Computed values

r2SCAN predicts that TiCuGeAs [P4/nmm, #129] has a 11 component of the elastic stiffness tensor in Voigt notation of 235 GPa, a 12 component of the elastic stiffness tensor in Voigt notation of 82.1 GPa, a 13 component of the elastic stiffness tensor in Voigt notation of 79.8 GPa, a 33 component of the elastic stiffness tensor in Voigt notation of 171 GPa, a 44 component of the elastic stiffness tensor in Voigt notation of 66.7 GPa and a 66 component of the elastic stiffness tensor in Voigt notation of 92.7 GPa.

r2SCAN+rVV10 predicts that PmInSnBr6 [P-31c, #163] has a DOS effective mass m_d* of the conduction band of 4.8 m0, an effective conduction band density of states (300 K) of 2.7e+20 cm⁻³, an energy separation to the next conduction band of 0.00 eV, a hole effective mass m_p* of 0.79 m0, a hole density-of-states effective mass of 0.76 m0 and an effective valence band density of states (300 K) of 1.7e+19 cm⁻³.

r2SCAN predicts that Hf5Ru6Sn [Immm, #71] has a mean atoms-in-molecules (AIM) charge on Hf of 1.62 e, a mean atoms-in-molecules (AIM) charge on Ru of -1.40 e and a mean atoms-in-molecules (AIM) charge on Sn of 0.26 e.

r2SCAN gives CaUO2(SeO3)2 [P-1, #2] a 11 component of the elastic stiffness tensor in Voigt notation of 51.9 GPa, a 12 component of the elastic stiffness tensor in Voigt notation of 22.9 GPa, a 13 component of the elastic stiffness tensor in Voigt notation of 29.8 GPa, a 22 component of the elastic stiffness tensor in Voigt notation of 113 GPa, a 23 component of the elastic stiffness tensor in Voigt notation of 21.4 GPa and a 33 component of the elastic stiffness tensor in Voigt notation of 65.3 GPa.

r2SCAN gives Zr2Rh2BiAs [Pm] a zirconium 4d occupation number per atom of 2.9, a centre of gravity of the occupied Zr 4d states with respect to the top of the valence band of -2.25 eV, a rhodium 4d occupation number per atom of 8.4, a centre of gravity of the occupied Rh 4d states with respect to the top of the valence band of -2.76 eV, a bismuth 6s occupation number per atom of 1.6 and a centre of gravity of the occupied Bi 6s states with respect to the top of the valence band of -11.53 eV.

r2SCAN+rVV10 gives Tl3PbI5 [P2_12_12_1, #19] a formation enthalpy of -0.73 eV/atom.

r2SCAN gives Pd2Pt3Ga [C2/m] a Drude plasma frequency of 4.68 eV, a root-mean-square Fermi velocity of 3.61 ×10⁵ m/s, a ρλ of 9.48 ×10⁻¹⁶ Ω m², a lowest Drude plasma frequency of 3.61 eV, a maximum plasma energy ħω_p of 5.24 eV and an electrical resistivity times electron mean free path (ρ·λ) for transport along the best axis of 7.77 ×10⁻¹⁶ Ω m².

r2SCAN+U predicts that Sr3MnNb2O9 [P-3m1] has a net spin moment of 0.00 μB/atom.

r2SCAN+rVV10 gives LiPaSnSe4 [Imma, #74] a formation enthalpy of -1.17 eV/atom.

r2SCAN with spin–orbit coupling gives SrTl2Po2 [R-3m, #166] a spin splitting of the valence band of 0.00 meV, a valence-band spin-splitting constant of 0.00 eV Å, an energy separation of the spin-split conduction bands of 0.00 meV and a spin-splitting coefficient α for conduction electrons of 0.00 eV Å.

r2SCAN+rVV10 gives ordered Cd0.5Zn0.5Te0.25Se0.75 [C2, #5] a 44 component of the elastic stiffness tensor in Voigt notation of 28.4 GPa, a 55 component of the elastic stiffness tensor in Voigt notation of 17.9 GPa, a 66 component of the elastic stiffness tensor in Voigt notation of 28.8 GPa, a 15 component of the elastic stiffness tensor in Voigt notation of -8.7 GPa, a 25 component of the elastic stiffness tensor in Voigt notation of 0.3 GPa and a 35 component of the elastic stiffness tensor in Voigt notation of 7.4 GPa.

r2SCAN predicts that Al5As3S3 [Pmm2, #25] has a bulk modulus B of 52 GPa.

r2SCAN gives YAuSb [P6_3/mmc, #194] a perceptual lightness L* of 77, an a* value of -1, a CIELAB b* of 1 and a metric chroma C*_ab of 1.

r2SCAN predicts that Na2LiGaP2 [Ibam, #72] has a r2SCAN gap without SOC of 1.28 eV.

HSE06 predicts that GaTaF6 [Fm-3m, #225] has a calculated band-gap energy of 5.34 eV.

r2SCAN gives Ag2SiS3 [P2_1/c, #14] an energy separation ΔE to the next valence band of 0.00 eV.